Simulation summary

We ran LAK on r2SCAN geometries on a Zn atom (neighbours O at 1.91, 1.94, 1.99 and 2.00 Å; nearest metal Zn at 2.88 Å; 5.05 Å from the defect) at an O vacancy (charge +1; the missing O was bonded to 4 Zn; nearest metals Zn at 1.9 Å, Zn at 1.9 Å, Zn at 2.0 Å, Zn at 2.1 Å and Zn at 3.5 Å) in a-InZnO (In:Zn = 1:5) (remark: not checked against measurements; a learned potential made the glass; it may ionize in a larger cell; the isotropic part lacks core polarization; this form is never the stable one in HSE06) and found that its isotropic ⁶⁷Zn hyperfine coupling constant is 15.6 MHz, its ⁶⁷Zn hyperfine principal value (smallest in magnitude) is 14.2 MHz, its intermediate-magnitude ⁶⁷Zn A-tensor principal component is 14.8 MHz and its largest-magnitude ⁶⁷Zn A-tensor principal component is 17.9 MHz.
We ran r2SCAN+rVV10 on Cl adatom on clean Ag(111) (surface coverage 0.87 /nm²) and found that its shortest adsorbate–surface Cl–Ag distance is 2.63 angstrom.
When atomic I adsorbed on Si-terminated tetragonal WSi2(112) is calculated with rev-vdW-DF2 (remark: this method missed its lab check on binding energies), the ΔG$_{ads}$ (harmonic approximation, 200 °C, 10 Pa) is -1.76 eV, the ΔG$_{ads}$ (harmonic approximation, 300 °C, 10 Pa) is -1.56 eV and the ΔG$_{ads}$ (harmonic approximation, 400 °C, 10 Pa) is -1.35 eV.
We ran r2SCAN with semicore states on an O atom (bonded to 3 In at 2.04 to 2.17 Å) in amorphous In-Ga-Zn-O (In:Ga:Zn = 10:1:1) (pristine structure from quench run 4) (remark: such values missed their lab check; a learned potential made the glass) and found that its nuclear quadrupole coupling constant C_Q of ¹⁷O is 5.00 MHz.
We ran harmonic transition-state theory on r2SCAN+rVV10//rev-vdW-DF2 on the reaction Ti(CH3)(Cp)* → Ti(Cp)* + CH3* on Si-terminated C49-TiSi2(021) (axes a < c < b) (remark: the same calculation in rev-vdW-DF2 missed its lab check on barriers) and found that its log10 of the rate constant of the forward reaction in s⁻¹ at 200 °C is 9.4, its log10 of the rate constant of the forward reaction in s⁻¹ at 300 °C is 10.0, its log10 of the rate constant of the forward reaction in s⁻¹ at 400 °C is 10.4 and its base-10 logarithm of the per-site reverse rate constant in s⁻¹ at 300 °C and unit coverages is -1.8.
When the band of the antisymmetric Si-C stretch of CH3 bonded to Si (mixed with the rock of CH3 bonded to Si; skeletal bend at Si bonded to two C, Cl and N; one mode per cell) at the reacting site after the step N-H* + SiMe3Cl → N-SiMe2Cl* + CH4 on β-Si3N4(0001) with 6.0 NH2 and 6.0 NH per nm² (1.5 nm² cell) is calculated with r2SCAN+rVV10 (remark: such values missed their lab check in r2SCAN+rVV10; the product may have lower forms), the harmonic normal-mode frequency is 797 1/cm and the harmonic frequency of the deuterated isotopologue (D replacing H) is 711 1/cm.
We ran transition-state theory on rev-vdW-DF2//r2SCAN+rVV10 on the reaction O-H* + Mo(cht)(CO)3 → O-Mo(CO)3(cht·H)* (Mo(cht)(CO)3 = tricarbonyl(cycloheptatriene)molybdenum) on model SiOCH: methylated a-SiO$_{2}$, 2.8 Si-CH$_{3}$ nm⁻², 1.4 OH nm⁻² (lateral cell area 1.45 nm², under 10 Pa of gas) (remark: this method missed its lab check on sticking probabilities; a lower path may exist; a structure isn't fully relaxed; one patch of a glass that a learned potential made; the product can fall back, so it assumes a further step that takes 1 s; the slab may have a lower form) and found that its log10(net TOF / s⁻¹) at 150 °C, without competing reactions is -10.5, its log10(net TOF / s⁻¹) at 250 °C, without competing reactions is -11.4, its log10(net TOF / s⁻¹) at 350 °C, without competing reactions is -12.0 and its log10(net TOF / s⁻¹) at 450 °C, without competing reactions is -12.4.
We ran r2SCAN+rVV10//rev-vdW-DF2 on Al(N(CH$_{3}$)$_{2}$)2F* on γ-TiAl(110) with Al termination (remark: the same calculation in rev-vdW-DF2 missed its lab check; the slab's lower magnetic state isn't used) and found that its ΔE$_{ads}$ (negative for stable adsorption) is -3.20 eV and its E$_{form}$ (ref. Al(s), CH$_{4}$(g), NH$_{3}$(g), HF(g), H$_{2}$(g)) is -0.75 eV.
We ran LAK on r2SCAN geometries on an O atom (bonded to 2 Ga and 1 Zn; 3.58 Å from the defect) at interstitial H (charge -1; as a hydroxyl; nearest metals Zn at 2.7 Å, In at 2.7 Å, Ga at 3.0 Å, Ga at 3.1 Å and In at 3.2 Å) in low-density amorphous InGaZnO$_{4}$ (5.24 g/cm³) (remark: such values missed their lab check; a learned potential made the glass; metals trap two of the electrons, and in HSE06 such forms are almost never as stable as charge +1; includes a lasting rearrangement of the glass) and found that its nuclear quadrupole coupling constant C_Q of ¹⁷O is 4.19 MHz.
We ran HSE06 ΔSCF on r2SCAN geometries on an O atom (neighbours Ga at 1.84 Å (which has 4 O), In at 2.08 Å (5 O), In at 2.14 Å (5 O), Zn at 2.32 Å (5 O); 2.85 Å from the defect) at an O vacancy holding two H (charge 0; as two H on metals; the missing O was bonded to 2 In, 1 Ga and 1 Zn; nearest metals Ga at 2.0 Å, In at 2.4 Å, Zn at 2.4 Å, In at 2.5 Å and In at 3.2 Å) in amorphous In-Ga-Zn-O (In:Ga:Zn = 4:1:1) (remark: not checked against measurements; a learned potential made the glass) and found that its oxygen 1s core-level binding energy minus its mean value in the film without defects is 0.78 eV.
We ran r2SCAN+rVV10//rev-vdW-DF2 on *COOH → *CO$_{2}$ + *H on Al$_{3}$Ti(110) (Al-terminated) (remark: not checked against measurements) and found that its reaction energy E$_{rxn}$, non-interacting separate adsorbates is -0.34 eV.
When the cleavage of the Si–N bond by aqueous F⁻ in the Si(OH)$_{3}$-N(CH$_{3}$)$_{2}$ cluster model of SiCN (3 additional explicit H₂O, etchant at 1 mol L⁻¹, associative reaction path) is calculated with PBE0-D3(BJ)/SMD//B3LYP-D4 (remark: this method missed its lab check), the reactant-complex free energy at 25 °C, referenced to the free reactants is 15.4 kJ/mol, the ΔG‡(TS1) vs. separated reactants (Si–F formation, 25 °C) is 54.4 kJ/mol, the free energy of the adduct intermediate relative to the isolated reactants at 25 °C is 8.4 kJ/mol, the G(TS2) − G(separated reactants) for the Si–N bond-breaking step at 25 °C is 10.8 kJ/mol and the relative Gibbs energy of the post-reaction complex (25 °C, separated reactants as zero) is -20.9 kJ/mol.
We ran optB88-vdW//rev-vdW-DF2 on the reaction CH3NCH* → CH2NCH* + H* on N-terminated ε-TaN(10-11) (remark: not checked against measurements) and found that its reaction energy E$_{rxn}$, non-interacting separate adsorbates is -0.49 eV.
When F on O's site next to interstitial H in cubic Sc2O3 (Ia-3) (charge 0) is calculated with r2SCAN, the mean Bader charge on 2 O atoms at 5.1 Å from the defect centre is -1.38 e, the O Bader charge (one atom, 5.6 Å from the defect center) is -1.38 e and the Sc Bader charge (one atom, 6.1 Å from the defect center) is 2.08 e.
When a sulfur dopant on an oxygen site (S$_{\mathrm{O}}$) in β-Ga$_{2}$O$_{3}$ (4i site, CN = 3 (Ga), mean d = 1.91 Å) is calculated with DD-RSH-CAM (remark: an unsure finite-size correction; the host's gap may be too wide), the E(6+/2+) - E$_{VBM}$ is 2.46 eV and the E$_{CBM}$ - E(6+/2+) is 3.29 eV.
When the etch step (*Ge)(*GeCl)(*Si)SiCl + Cl2(g) → (*Ge)(*Si)SiCl2 + *GeCl2 (Cl2 breaking the Si-Ge dimer bond) on Si$_{0.5}$Ge$_{0.5}$(100)(2×1) with one Cl per dimer atom (1.22 nm² supercell) is calculated with HSE06-D3(BJ)//r2SCAN+rVV10 (remark: r2SCAN+rVV10 missed its lab check on barriers; a lower path may exist; one random arrangement of the alloy), the activation energy E$_{a}$, referenced to the adsorbed state is 1.55 eV, the relative energy of the transition state, with the separated reactants as zero is 1.34 eV, the reverse activation energy is 2.98 eV and the overall activation barrier (maximum energy increase from any state to a subsequent one) is 1.55 eV.
When a chromium dopant on a magnesium site (Cr$_{\mathrm{Mg}}$) in MgO is calculated with r2SCAN with HSE06 band edges (remark: this method missed its lab check), the lowest stable defect charge state is 0.00 e.
When the fluorine-vacancy pair (F$_{\mathrm{C}}$–V$_{\mathrm{Si}}$) in 4H-CSi (ground-state structure at each charge state q) is calculated with r2SCAN (remark: its two charges lie on unlike sites or axes; not checked against measurements), the E(+/0) - E$_{VBM}$ is 1.36 eV, the linear pressure coefficient of ε(+1/0) − E$_{VBM}$ is 3 meV/GPa and the pressure dependence of the (+1/0) level depth below E$_{C}$, d(E$_{C}$ − E$_{T}$)/dP is 0 meV/GPa.
We ran r2SCAN-D4//ωB97X-D3(BJ) on gaseous B(CF3)3 (name: tris(trifluoromethyl)borane) (remark: this method's mean absolute error is over its lab check's limit) and found that its vertical ionization energy is 12.39 eV.
We ran a collision-limit estimate on CCSD(T)//PBE0-D3(BJ) with Lindemann falloff on the gas-phase reaction Al(EtCp)(CH3)2 → Al(CH3)2 + EtCp (remark: not checked against measurements) and found that its upper bound on the rate constant as log10(k/s⁻¹), 300 °C, 100 Pa N$_{2}$ is -10.2.
We ran optB88-vdW//rev-vdW-DF2 on AlHCl$_{2}$* on Cu(111) (remark: the same calculation in rev-vdW-DF2 missed its lab check) and found that its ΔE$_{ads}$ (negative for stable adsorption) is -1.41 eV and its formation energy E$_{f}$ with respect to solid aluminum and gaseous HCl and H$_{2}$ is -3.32 eV.
We ran binary-encounter-Bethe (BEB) theory on Hartree-Fock orbitals with an ωB97M-V threshold on gaseous Ru(C2H4)(CO)3 (name: tricarbonyl(ethylene)ruthenium) (remark: not checked against measurements; Hartree-Fock's electronic state may differ from DFT's) and found that its peak electron-impact TICS is 17.7 Å² and its electron energy E$_{max}$ at peak ionization cross section is 86 eV.
We ran HSE06 + Boltzmann transport with a constant mean free path on B$_{3}$V$_{2}$ (#63) (r2SCAN-optimized geometry with lattice parameters c < a < b) (remark: the same calculation in r2SCAN missed its lab check; the mean Hall coefficient's sign depends on the scattering that is assumed) and found that its 295 K ordinary Hall coeff. (low field, B along a, − for electrons, + for holes) is 0.405 ×10⁻¹⁰ m³/C, its low-field ordinary Hall constant at 295 K for a field applied along the b direction (positive if hole-like) is 0.789 ×10⁻¹⁰ m³/C, its ordinary part of the weak-field Hall coefficient at 295 K for H//c (R$_{H}$ < 0 if electron-like) is 1.85 ×10⁻¹⁰ m³/C and its direction-averaged initial slope dρ_H/dB of the ordinary Hall resistivity at 295 K (negative if electron-like) is 1.01 ×10⁻¹⁰ m³/C.
When an iron dopant on a tungsten site (Fe$_{\mathrm{W}}$) in tungstenite (S$_{2}$W) (#194) is calculated with DD-RSH-CAM (remark: this method missed its lab check on levels), the zero-phonon energy for hole capture at a centre of charge -2 is 1.07 eV, the reorganization energy for hole capture by the q = -2 defect is 0.06 eV, the emission peak energy for radiative hole capture in charge state -2 is 1.01 eV and the FWHM at room temperature of the luminescence from hole capture by a centre of charge -2 is 0.13 eV.
We ran a mean-field microkinetic model on RPBE//rev-vdW-DF2 (worse than guessing on published processes) on thermal Ru ALD on Ru(0001) using (ethylbenzene)(1,3-butadiene)Ru(0) and O$_{3}$ (doses: 10 Pa for 2 s then 100 Pa for 10 s, with 5 s purges, PhEt: ethylbenzene) (remark: this model missed its lab check; the precursor already loosens a ligand as it lands; the model has no sink for the precursor's carbon, so any that stays limits growth) and found that its lowest deposition temperature within the ALD window, scanned from 50 to 400 °C is 200 °C.
We ran RPBE-D3//r2SCAN+rVV10 on BuNH2 adsorbed on hydroxylated anatase TiO2(001), with 4.7 terminal OH per nm² (non-dissociative adsorption, θ = 0.78 nm⁻²) (remark: not checked against measurements; the real surface's reconstruction is left out; at best metastable, as a reacted form is lower in r2SCAN+rVV10) and found that its binding energy to the surface (negative if bound) is -1.14 eV.
We ran r2SCAN on a sulfur dopant on an oxygen site (S$_{\mathrm{O}}$) in cubic In$_{2}$O$_{3}$ (ground-state structure at each charge state q) (remark: not checked against measurements) and found that its ΔV$_{rel}$ (q = +2, E$_{F}$ = E$_{V}$) is 15.5 Å^3, its relaxation volume at charge +2, Fermi level at the bottom of the conduction band is 26.3 Å^3, its (dE_f/dε_∥)_min over orientations, (001) biaxial strain, tension positive, q = +2, E$_{F}$ = E$_{VBM}$ is -245 meV/%, its largest (most positive) strain derivative of the formation energy among defect orientations, (001) biaxial tension, charge state +2, Fermi level at the valence band maximum is -20 meV/%, its lowest slope of formation energy vs. tensile strain among defect orientations, uniaxial stress along [110], charge +2, Fermi level at the valence band maximum is -104 meV/% and its max ∂E$_{form}$/∂ε for [110] uniaxial stress, tension positive, maximum taken over orientations, charge state q = +2, ε$_{F}$ = VBM is 21 meV/%.
We ran RPBE//r2SCAN+rVV10 on the removal of one surface atom as Al(g) on initially bare Al(110), after adsorbing 1.1 O per nm² (0.90 nm² cell) (remark: not checked against measurements; an upper bound) and found that its minimum removal energy over the sites sampled, any ligands coming from the surface is 3.41 eV.
When interstitial As in diamond cubic Si (Fd-3m) (in the lowest form on its migration path) is calculated with HSE06 (remark: the same calculation in r2SCAN missed its lab check), the lowest eigenvalue of the elastic dipole tensor in charge state -1, with the Fermi level at the VBM (positive for lattice expansion) is 3.0 eV, the intermediate principal value of the elastic dipole tensor (positive = expansive) for charge state -1, Fermi level at the VBM is 6.0 eV and the highest principal component of the elastic dipole tensor, P$_{max}$ (charge state -1, Fermi level at the valence band maximum, positive for expansion of the host) is 24.0 eV.
We ran r2SCAN on an O atom (bonded to 4 In; 3.59 Å from the defect) at interstitial H (charge +1; as a hydroxyl; nearest metals In at 2.6 Å, In at 2.6 Å, In at 2.7 Å, In at 2.8 Å and In at 2.8 Å) in amorphous In-Zn oxide (In:Zn = 1:1) (remark: such values missed their lab check; a learned potential made the glass; includes a lasting rearrangement of the glass) and found that its nuclear quadrupole coupling constant C_Q of ¹⁷O is -1.31 MHz and its η (EFG) is 0.46.
We ran r2SCAN on HfO$_{2}$ in the antipolar orthorhombic phase, space group Pbca (No. 61) (epitaxially strained to the (011) plane of the polar phase at 0% biaxial strain, in its own lowest-energy orientation) (remark: not checked against measurements) and found that its shortest cell edge in the pseudocubic setting is 5.004 angstrom, its intermediate-length cell edge in the pseudocubic setting is 5.063 angstrom and its longest pseudocubic axis is 5.247 angstrom.
When an O vacancy binding two H atoms in amorphous In-Ga-Zn-O (In:Ga:Zn = 1:3:2) (average over sites) is calculated with r2SCAN (remark: a learned potential made the glass; not checked against measurements; the RPA puts such levels lower in energy), the E$_{CBM}$ - E(2+/0) is -0.57 eV and the E$_{C}$ − ε(+2/0) after any downhill hop in each charge state is -0.40 eV.